compound & symmetry & method & remark & mixing energy relative to AgAlS2 and AgGaS2 in the P3m1 structure [meV/atom] \\
\hline
silver aluminum gallium sulfide (Ag3Al2GaS6) & P31m & rev-vdW-DF2 & doubtful: it includes the strain energy of another functional's geometry & 1.663 \\